{"compound": "rhombohedral indium gallium zinc oxide", "space_group": "R3m", "system": "Zn-site Na, ordered approximant, net defect charge -1 e", "method": "DFT-PBEsol", "remark": "its small supercell probably lowers the symmetry", "distance from Na to O (the nearest O) [Å]": 2.14, "stretching force constant between Na and O (the nearest O) [eV/Å²]": 4.1, "distance from Na to O (the 2nd to 4th nearest O) [Å]": 2.19, "stretching force constant between Na and O (the 2nd to 4th nearest O) [eV/Å²]": 3.3, "distance from Na to O (the 5th nearest O) [Å]": 2.44, "stretching force constant between Na and O (the 5th nearest O) [eV/Å²]": 0.3}
{"compound": "amorphous SiO2 with 4.1 OH per nm²", "system": "etch step (*O)3Si(OH) + H2O(g) → (*O)2Si(OH)2 + *OH (H2O breaking the Si-O back bond), at a site where one Si atom starts bonded to O at 1.59, O at 1.61, O at 1.64, O at 1.65 Å, 1.45 nm² cell", "method": "ωB97M-V//r2SCAN+rVV10 with a CCSD(T) cluster correction", "remark": "r2SCAN+rVV10 missed its lab check on barriers; a higher saddle may lie on the way; one patch of a glass that a learned potential made; one site of one small amorphous model; the surface is metastable, as it has a lower form", "activation barrier (from the adsorbed state) [eV]": 1.73, "transition-state energy (relative to the separated reactants) [eV]": 1.07, "reverse barrier [eV]": 2.13}
{"compound": "bare CsCl-type NiAl(211) with an atomically flat surface", "system": "minimal surface repeat unit", "method": "LAK + Boltzmann transport", "remark": "the same calculation in r2SCAN missed its lab check on pure metals", "diffuseness 1 - p of electron scattering (share of drift momentum lost, 0 if specular)": 0.830, "added resistivity times thickness per surface of a thick film (averaged over current directions) [μΩ cm nm]": 11.99, "added resistivity times thickness per surface of a thick film (current along [01-1]) [μΩ cm nm]": 9.49, "added resistivity times thickness per surface of a thick film (current along [1-1-1]) [μΩ cm nm]": 14.48, "diffuseness 1 - p of electron scattering (share of drift momentum lost, 0 if specular) (before relaxation)": 0.828, "added resistivity times thickness per surface of a thick film (if it were fully diffuse) [μΩ cm nm]": 14.45}
{"compound": "the reaction Co(acac)2(g) + 2 SiH2Cl2(g) → CoSi2(s) + 3 C2H2(g) + 4 CO(g) + 4 H2(g) + 4 HCl(g)", "system": "acac: acetylacetonate", "method": "ωB97M(2) with measured sublimation enthalpies and rev-vdW-DF2's formation energy of the solid", "remark": "the same calculation in ωB97M-V missed its lab check", "reaction enthalpy at 298 K [eV]": 12.11}